B6P2AsSb3 in P3m1, #156, -1.6% isotropic strain within the (10-10) plane
functional: PET-MAD-S 1.6 (machine-learned potential)
strain energy: 7.967 meV per atom
avg. in-plane stress (+ = tension): -5.483 GPa

CdGeN2 in I-42d, -0.8% biaxial strain in the (001) plane
functional: PET-OMat-S (machine-learned potential)
strain energy: 0.895 meV per atom
avg. in-plane stress (+ = tension): -1.332 GPa

BiPbO2F in P2_1/m, #11, -1.5% axial strain in the [001] direction
functional: DFT (PBEsol)
strain energy: 0.530 meV per atom
uniaxial stress σ (positive in tension): -0.627 GPa

Fr2NbOF5 in I4mm, -3% uniaxial strain along [100]
functional: r2SCAN meta-GGA
strain energy: 0.876 meV per atom
uniaxial stress σ (positive in tension): -0.414 GPa

wurtzite zinc monoxide, +2% axial strain in the [11-20] direction
functional: PET-OMat-S (machine-learned potential)
strain energy: 1.852 meV per atom
uniaxial stress σ (positive in tension): 2.376 GPa

zinc-blende beryllium selenide, shear strain of +1.5% between the [001] and [110] directions
functional: DFT (PBEsol)
strain energy: 0.798 meV per atom
shear component of the stress tensor: 0.996 GPa

SnSi3 in Cmcm, -2.25% biaxial strain in the (100) plane, other dimensions held
functional: SevenNet-l3i5 (machine-learned potential)
strain energy: 11.71 meV per atom
avg. in-plane stress (+ = tension): -3.649 GPa

Si5C3 in R3m, #160, +2% axial strain in the [0001] direction
functional: non-SCC DFTB (tight binding)
remark: doubtful: it relaxed to a cell whose proportions differ from the given one's by over 8%
strain energy: 6.338 meV per atom
uniaxial stress σ (positive in tension): 6.743 GPa

BC8 elemental silicon, -1.6% isotropic strain within the (001) plane
functional: r2SCAN meta-GGA
strain energy: 6.759 meV per atom
avg. in-plane stress (+ = tension): -3.773 GPa

B4P2AsSb in P-4m2, #115, -3% axial strain in the [001] direction
functional: DFT (PBEsol)
strain energy: 9.486 meV per atom
uniaxial stress σ (positive in tension): -7.335 GPa

cubic barium zirconium oxide, under uniaxial strain of +2% in the [001] direction, other dimensions fixed
functional: optB88-vdW
strain energy: 5.366 meV per atom
uniaxial stress σ (positive in tension): 5.472 GPa

Sn2Ru2LaCa in P4mm, #99, +3% isotropic strain within the (001) plane
functional: MACE-MPA-0 (machine-learned potential)
strain energy: 17.43 meV per atom
avg. in-plane stress (+ = tension): 3.698 GPa

MgZn4S3Te2 in Imm2, -2% uniaxial strain along [100]
functional: PET-OMat-S (machine-learned potential)
strain energy: 2.252 meV per atom
uniaxial stress σ (positive in tension): -1.492 GPa

ordered Mg0.25Zn0.75O in P-4m2, #115, +3% isotropic strain within the (001) plane
functional: PET-OMat-S (machine-learned potential)
strain energy: 7.258 meV per atom
avg. in-plane stress (+ = tension): 3.023 GPa

4H-stannic sulfide, +1.5% isotropic strain within the (0001) plane
functional: rev-vdW-DF2
strain energy: 4.227 meV per atom
avg. in-plane stress (+ = tension): 2.015 GPa

ZrSn2S3Se3 in P3m1, +1.5% uniaxial strain along [11-20]
functional: rVV10
strain energy: 1.628 meV per atom
uniaxial stress σ (positive in tension): 1.369 GPa